DFT results

At the DD-PBE0 on HSE06 geometries level, a Sc atom occupying an Al lattice site paired with a Ca atom occupying an Al lattice site (Sc_Al–Ca_Al) in aluminum nitride (charge +1, spin 1, about Cs symmetry, nucleus: Al with 4 N at 1.85 to 1.91 Å, 1.91 Å from the atom with the most spin, mean of 2 alike) shows a ²⁷Al nuclear quadrupole coupling constant (NQCC) of 6.51 MHz and a net spin within the atom's Voronoi cell of -0.005 electrons.